Simulation summary

| compound | symmetry | case | theory | result |
|---|---|---|---|---|
| Zr2CaSrO6 | P4/mmm | - | rigid-ion Morse (force field) | bulk elastic modulus 184 GPa |
| Ni3CoSi2 | P21/m | biaxially strained by +2.4% in the (001) plane | DFT (PBEsol) | calculated bandgap 0.00 eV |
| Ag3Ni | Cmmm | - | DFT (PBE) | VRH shear modulus G 35.08 GPa; E_Hill 95.07 GPa; Voigt-Reuss-Hill Poisson ratio ν_VRH 0.355; polycrystalline longitudinal sound velocity 3.973 km/s; shear sound speed (polycrystalline) 1.883 km/s; θD from the mean sound velocity 250.1 K |
| CoSiH3 | Cmcm | at 4 GPa | DFT-LDA | cell volume per atom 6.9 Å³ per atom |